Calculated properties

Crystal, Theory, Result
β-Ga2O3/β-AlIn0.25Ga0.75O3 on β-Ga2O3(010), a dielectric-dependent hybrid+SOC, ΔEc (β-AlIn0.25Ga0.75O3 relative to β-Ga2O3) 0.623 eV; calculated energy gap of β-Ga2O3 5.04 eV; calculated energy gap of β-AlIn0.25Ga0.75O3 5.73 eV
Fdd2 Ag2O3(010) on P63/mmc MoSe2(0001), r2SCAN+rVV10, work of separation 0.617 J m⁻²; minimum distance across the interface d_min 1.69 Å; potential step due to the interface dipole 1.42 eV